{"formula": "ordered In0.25Ga0.5Al0.25Sb0.25P0.75", "sg": "Pm, #6", "xc": "DFT-HSE06", "remark": "doubtful: it includes the strain energy of another functional's geometry", "formation energy referenced to the Pm phases of Ga3AlSbP3 and In3AlSbP3 [meV atom⁻¹]": -8.011}